DFT results

PBEsol predicts that the band of the antisymmetric deformation of SiH3 bonded to O (2 modes per cell) at the reacting site after the step O-H* + SiH3(NSi2H6) → O-SiH3* + disilazane on hydroxylated α-Al2O3(0001) (15.3 bridging OH/nm²) (1.4 nm² cell) (remark: not checked against measurements; the product may have lower forms; rough, from few k-points) has an infrared intensity per cell, sum of the two in-plane polarizations of 150 km/mol.
binary-encounter-Bethe (BEB) theory on Hartree-Fock orbitals with an ωB97M-V threshold predicts that gaseous SiHFBr2 (name: dibromofluorosilane) (remark: not checked against measurements) has a total cross section for ionization by electron impact at 12 eV of 0.124 Å², a total cross section for ionization by electron impact at 15 eV of 1.51 Å², a total cross section for ionization by electron impact at 20 eV of 4.13 Å², a total cross section for ionization by electron impact at 30 eV of 7.71 Å², a total cross section for ionization by electron impact at 50 eV of 10.5 Å² and a total cross section for ionization by electron impact at 70 eV of 11.0 Å².
r2SCAN+rVV10 gives monoclinic (P21/c) HfO2 with Mg on 9.38% of the cation sites and compensating vacancies on 4.69% of the O sites (stress-free, one quasi-random Hf29Mg3O61 cell) (remark: not checked against measurements) a direction-averaged optical permittivity of 4.37.
HSE06 on r2SCAN+rVV10 geometries gives tetragonal (P42/nmc) Hf0.5Zr0.5O2 with Y on 12.5% of the cation sites and compensating vacancies on 3.12% of the O sites (clamped to the polar phase's (001) plane at -2% biaxial strain, in its own lowest orientation, one quasi-random Hf14Zr14Y4O62 cell) (remark: not checked against measurements) a computed band gap Eg (counting any defect levels) of 5.52 eV.
HSE06 predicts that an S atom at an interstitial site inside a suspended 1T-ZrS2 monolayer (remark: a further charge may be stable) has a sole stable charge state of 0.00 e.
rev-vdW-DF2//r2SCAN+rVV10 gives GeH4 adsorbed on amorphous Si3N4 with 4.3 NH2 and 4.3 NH per nm² (coverage 0.86 per nm², intact) (remark: not checked against measurements; one small patch, and a learned potential made the glass; the surface is metastable, as it has a lower form) an Ead (negative values indicate attraction to the surface) of -0.30 eV.
ωB97M-V/C-PCM//B3LYP-D4 predicts that the oxidation of the Si-Si bond in the SiGe cluster model Si(GeH3)2(OH)-SiH3 by aqueous H2O2 (3 further explicit waters, etchant at 1 mol/L, multistep oxidation) (remark: this method missed its lab check; the change with temperature is unreliable) has a log10 of the reaction rate per bond in 1/s from the Eyring equation at 80 °C with 1 M etchant of -5.7.
PBE0-D3(BJ)//ωB97X-D3(BJ) predicts that gaseous IrFCl (name: chlorofluoroiridium) (remark: the doublet is spin-contaminated, so the true gap may differ much) has a ΔE_elec (doublet − quartet) of 0.46 eV.